Calculated properties

## α-cristobalite SiO2(101) with a surface Si-CH3 density of 4.9 nm⁻², etch step (*O)3Si(CH3) + HF(g) + H2O(g) → (*O)3SiF + CH4(g) + H2O(g) (HF replacing CH3, with H2O as the proton's relay), 1.63 nm² supercell
r2SCAN+rVV10 results
remark: not checked against measurements
E_coads (both molecules before reaction, negative when bound): -0.92 eV
ΔE_rxn with reactants and products at infinite separation: -1.66 eV
relative energy of the adsorbed product state (separated reactants = 0): -2.12 eV
ΔE for desorbing both volatile reaction products: 0.46 eV